DFT results

r2SCAN meta-GGA run on MgAgGa (space group Pnma) finished: share of sunlight that a flat surface absorbs = 30 %, plasmonic quality −ε1/ε2 at 350 nm = 1.42, reflectance at 350 nm = 74 %, transmittance of daylight through a film 10 nm thick = 15 %, contrast of the reflectance between polarisations at 350 nm = 3 points, ratio of the second-greatest to the greatest of the three principal plasma energies = 0.93
DFT (PBE) run on KGaGe (space group P6_3/mmc), wavelength: 633, thickness: 10 finished: share of sunlight that a flat surface absorbs = 59 %, transmittance of daylight through a film 10 nm thick = 40 %, width of the hyperbolic range of photon energy = 0.67 eV, contrast of the reflectance between polarisations at 633 nm = 18 points